Calculated properties

## Ti3B4(001)/Pd(111) interface
r2SCAN+rVV10 results
W_sep: 4.53 J m⁻²
shortest nearest-neighbor distance across the interface: 2.38 angstrom
contact potential: -1.55 eV